MgTe [F-43m]
functional: r²SCAN, without spin-orbit coupling, over all directions
electron band mass: 0.20 mₑ

silver indium tin sulfide AgInSnS₄ [Imma]
functional: HSE06 with spin-orbit coupling where it matters, over all directions
electron band mass: 0.20 mₑ